{"formula": "AgBS2", "sg": "C2/c, no. 15", "case": "(001) slab, film thickness 9.2 Å", "xc": "r2SCAN", "mean nearest-neighbour (NN) spacing [Å]": 1.984, "extent of the slab's atomic coordinates along the surface normal [Å]": 8.428, "min. internuclear distance [Å]": 1.736}
{"formula": "ZrNb2C2", "sg": "Immm, no. 71", "case": "(100) slab, film thickness 9.7 Å", "xc": "r2SCAN", "mean nearest-neighbour (NN) spacing [Å]": 2.155, "extent of the slab's atomic coordinates along the surface normal [Å]": 7.960, "min. internuclear distance [Å]": 2.088}
{"formula": "CdAlCl4", "sg": "P-1, no. 2", "case": "2D sheet, thickness of 2 layers", "xc": "HSE06+D3", "mean nearest-neighbour (NN) spacing [Å]": 2.222, "vertical height h between the lowest and highest atoms [Å]": 15.15, "avg. interlayer spacing [Å]": 9.205}
{"formula": "RuPtNi2Al4", "sg": "P4mm", "case": "(110) surface, 6.4 Å film", "xc": "r2SCAN", "mean nearest-neighbour (NN) spacing [Å]": 2.488, "extent of the slab's atomic coordinates along the surface normal [Å]": 4.497, "min. internuclear distance [Å]": 2.359}
{"formula": "Pb4SnS3Se2", "sg": "Imm2", "case": "(100) surface, 8.4 Å film", "xc": "HSE06", "mean nearest-neighbour (NN) spacing [Å]": 2.731, "extent of the slab's atomic coordinates along the surface normal [Å]": 6.540, "min. internuclear distance [Å]": 2.593}
{"formula": "UBi2O6", "sg": "P-3m1, no. 164", "case": "(11-20) slab, film thickness 7.7 Å", "xc": "HSE06", "mean nearest-neighbour (NN) spacing [Å]": 2.089, "extent of the slab's atomic coordinates along the surface normal [Å]": 6.008, "min. internuclear distance [Å]": 1.826}
{"formula": "Co5Pd", "sg": "P-3m1, no. 164", "case": "(10-10) slab, film thickness 4.4 Å", "xc": "r2SCAN", "mean nearest-neighbour (NN) spacing [Å]": 2.383, "extent of the slab's atomic coordinates along the surface normal [Å]": 3.248, "min. internuclear distance [Å]": 2.318}
{"formula": "Y6MnAs2", "sg": "P-62m, no. 189", "case": "(10-10) slab, film thickness 20.2 Å", "xc": "r2SCAN", "mean nearest-neighbour (NN) spacing [Å]": 2.994, "extent of the slab's atomic coordinates along the surface normal [Å]": 18.95, "min. internuclear distance [Å]": 2.897}